Crystal & Space group & Method & Result \\
\hline
Cs$_{2}$PdS$_{2}$ & Immm, #71 & r2SCAN+rVV10 & net magnetization 0.00 Bohr magnetons per atom \\
IrGaGe & F$\bar{4}$3m, #216 & DFT (PBEsol) & mean atomic volume 17.0 Å³ per atom \\
NaCoSe$_{2}$ & P$\bar{3}$m1, #164 & hybrid DFT (HSE06) & theoretical smallest direct band-gap energy E$_{g}$,dir 1.98 eV \\
Cs$_{2}$NbSCl$_{5}$ & I4mm, #107 & r2SCAN+rVV10 & net magnetization 0.00 Bohr magnetons per atom \\